First-principles data

compound  case  theory  remark  result
Pbcn Hf₀.₅Zr₀.₅O₂ (100) slab in vacuum (6 cation layers)  indexed on a 4.9 × 5.7 × 5.2 Å cell, Hf and Zr in alternate planes, with 2 H2O taken up on each face per 30 Å² cell  r2SCAN+rVV10  not checked against measurements  spacing between cation layers 1 and 2 (counted from the surface, mean of both faces) 2.481 Å; spacing between cation layers 2 and 3 (counted from the surface, mean of both faces) 2.472 Å; spacing between cation layers 3 and 4 (counted from the surface, mean of both faces) 2.475 Å
a free-standing (112) film of 8 cation layers cut from tetragonal (P42/nmc) ZrO2  indexed on a 3.6 × 3.6 × 5.2 Å cell, with 3 × (O replaced by NH) on each face per 37 Å² cell  r2SCAN+rVV10  not checked against measurements  spacing between cation layers 1 and 2 (counted from the surface, mean of both faces) 1.557 Å; spacing between cation layers 2 and 3 (counted from the surface, mean of both faces) 1.904 Å; spacing between cation layers 3 and 4 (counted from the surface, mean of both faces) 1.830 Å; spacing between cation layers 4 and 5 (counted from the surface, mean of both faces) 1.804 Å
free-standing HfO₂ slab (parent phase: monoclinic P21/c, orientation: (010), cation layers: 6)  at -1.5% biaxial strain, bare  r2SCAN+rVV10  not checked against measurements  spacing between cation layers 1 and 2 (counted from the surface, mean of both faces) 2.413 Å; spacing between cation layers 2 and 3 (counted from the surface, mean of both faces) 2.672 Å; spacing between cation layers 3 and 4 (counted from the surface, mean of both faces) 2.602 Å